Computed values

We ran HISS on N on O's site near the interface of amorphous Al2O3 on bixbyite In2O3(001) (2.5 Å into the bixbyite In2O3 from interface 1) (remark: one site in one model; a metastable level in HSE06; the same calculation in HSE06 missed its lab check) and found that its E(+3/+2) − E_V in bixbyite In₂O₃ is 2.08 eV, its E(+2/+1) − E_V in bixbyite In₂O₃ is 2.36 eV and its E(+1/0) − E_V in bixbyite In₂O₃ is 1.77 eV.